With hybrid DFT (HSE06), we obtain for Sc3Pd2 (P4/mmm, no. 123) (remark: doubtful: it includes the strain energy of another functional's geometry) a formation energy of -0.8 eV per atom.